Calculated properties

rev-vdW-DF2 run on O elimination from adsorbed MoO2(acac)2, giving MoO(acac)2* and O*, on Mo(321) at an H precoverage of 7.8 nm⁻², 1.67 nm² cell, acac: acetylacetonate (remark: this method missed its lab check on clean surfaces' barriers; the barrier may be far too high, as the path may not begin at the reactant's lowest pose; the clean surface was searched harder than the layer; no saddle was found on the path) finished: energy of the proposed path's top less that on the clean surface, both relative to the gas = 1.05 eV